Mg5MnPt6 [Immm], neutral platinum monovacancy (V_Pt) (next to 6 Mg, 2 Mn and 4 Pt), 24-atom simulation cell, with respect to the elemental phases by r2SCAN → formation energy E_f 2.1 eV
MgMoF5 [C2/c], neutral fluorine monovacancy (V_F) (site 1 of 3), 28-atom simulation cell, with respect to the elemental phases by r2SCAN (remark: not the ground state; doubtful: the run may have ended in a false, metastable or unconverged electronic or spin state) → formation energy E_f 5.7 eV
Sr3GeSe4 [Pmn21], neutral strontium monovacancy (V_Sr) (site 1 of 2), 32-atom simulation cell, with respect to the elemental phases by AM05 (remark: doubtful: it includes the strain energy of another functional's geometry) → formation energy E_f 5.0 eV
Rh2ZnIn5 [P42/m], neutral interstitial carbon atom (C_i), 32-atom simulation cell, with respect to the elemental phases by BEEF-vdW (remark: doubtful: it includes the strain energy of another functional's geometry) → formation energy E_f 3.1 eV
Pt7ZnSi2 [I4/mmm], neutral interstitial silicon (Si_i), 30-atom simulation cell, with respect to the elemental phases by PBEsol → formation energy E_f 0.3 eV
Y2PdGa7 [P4mm], neutral yttrium monovacancy (V_Y) (next to 16 Ga), 30-atom simulation cell, with respect to the elemental phases by r2SCAN+D3(BJ)-ATM (remark: doubtful: it includes the strain energy of another functional's geometry) → formation energy E_f 2.9 eV
Co3Cu2 [Cm], neutral Co vacancy (site 6 of 6), 30-atom cell, Cu-rich by HSE06 (remark: doubtful: it includes the strain energy of another functional's geometry) → formation energy E_f 0.7 eV
LaAu2GaSi [P4/nmm], neutral gallium-on-lanthanum antisite defect (Ga_La), 40-atom simulation cell, with respect to the elemental phases by PET-OMat-S (machine-learned potential) → formation energy E_f 3.8 eV
Ba2CaSnTe4 [P2/m], neutral Sn vacancy, 32-atom cell, from the pure elements by PBEsol → formation energy E_f 2.5 eV
La9In3C2 [P-3m1], neutral interstitial indium (In_i), 28-atom simulation cell, with respect to the elemental phases by vdW-DF2 (remark: doubtful: it includes the strain energy of another functional's geometry) → formation energy E_f 2.1 eV
Ti5Nb5Si6 [Cm], neutral silicon monovacancy (V_Si) (site 2 of 4), 48-atom simulation cell, with respect to the elemental phases by PBEsol → formation energy E_f 3.8 eV
Ca2Pt4NiGe3 [P-4m2], neutral interstitial hydrogen atom (H_i), 30-atom simulation cell, with respect to the elemental phases by r2SCAN → formation energy E_f -0.1 eV
YNi4Cu8 [C2/m], neutral copper monovacancy (V_Cu) (10-fold site), 26-atom simulation cell, with respect to the elemental phases by r2SCAN → formation energy E_f 1.3 eV
TaIrCo6 [P4/mmm], neutral iridium-on-tantalum antisite defect (Ir_Ta), 32-atom simulation cell, with respect to the elemental phases by r2SCAN → formation energy E_f 0.5 eV
IrCo3Si2 [Pmc21], neutral silicon monovacancy (V_Si) (10-fold site), 24-atom simulation cell, with respect to the elemental phases by r2SCAN+rVV10 (remark: doubtful: it includes the strain energy of another functional's geometry) → formation energy E_f 2.8 eV
Sc2NiIn [P4/mmm], neutral indium monovacancy (V_In), 32-atom simulation cell, with respect to the elemental phases by HSE06 (remark: doubtful: it includes the strain energy of another functional's geometry) → formation energy E_f 2.1 eV
SrAg4 [I4/mmm], neutral silver monovacancy (V_Ag) (5-fold site), 25-atom supercell, Ag-rich conditions by WC (remark: doubtful: it includes the strain energy of another functional's geometry) → formation energy E_f 0.8 eV
BaMg6Ga4 [P-6m2], neutral Ga vacancy (8-fold site), 33-atom cell, from the pure elements by PBEsol → formation energy E_f 1.1 eV
TiMo2Ge6 [C222], neutral germanium monovacancy (V_Ge) (next to 5 Ge, 2 Mo and 3 Ti), 36-atom simulation cell, with respect to the elemental phases by MACE-MPA-0 (machine-learned potential) → formation energy E_f 0.9 eV
LaOs2B2 [Fddd], neutral B vacancy, 30-atom cell, from the pure elements by PBEsol → formation energy E_f 3.1 eV
Nb2Ni2GeSi [P4mm], neutral interstitial helium atom (He_i), 24-atom simulation cell, with respect to the elemental phases by SCAN+rVV10 (remark: doubtful: it includes the strain energy of another functional's geometry) → formation energy E_f 4.0 eV
Ba3CaRu2O9 [P63/mmc], neutral interstitial calcium (Ca_i), 30-atom simulation cell, with respect to the elemental phases by r2SCAN+D3(BJ)-ATM (remark: not the ground state) → formation energy E_f -0.5 eV
NaICl2 [R-3m], neutral iodine-on-sodium antisite defect (I_Na), 28-atom simulation cell, with respect to the elemental phases by r2SCAN → formation energy E_f 4.9 eV
In3Ga4AsSb6 [P1], neutral indium monovacancy (V_In) (site 2 of 3), 28-atom simulation cell, with respect to the elemental phases by PET-MAD-S 1.6 (machine-learned potential) → formation energy E_f 2.6 eV